Calculated properties

r²SCAN+rVV10 predicts that C20H28N6O6 in P-1, no. 2 has an elastic stiffness C45 of -6.7 GPa, an elastic stiffness C46 of 0.7 GPa and an elastic stiffness C56 of -2.1 GPa. r²SCAN+rVV10 gives NaLiPuCl5 in C2/c, no. 15 a saturation magnetisation μ_0M_s of 0.27 T. r²SCAN shifted to the HSE06 gap gives RbNbF5 in C2/c a n(0) of 1.66, an electronic part of the relative permittivity (ε_el) of 2.76, a 589 nm refractive index of 2.30, a birefringence in the long-wavelength limit of 0.493, a Δn at 589 nm of 1.884 and a photon energy at which the direct absorption coefficient reaches 1 μm⁻¹ of 2.30 eV. r²SCAN predicts that Sr4Pt9Al24 in P-1, no. 2 has a worst-axis ρ_0λ of 83.4 ×10⁻¹⁶ Ω m².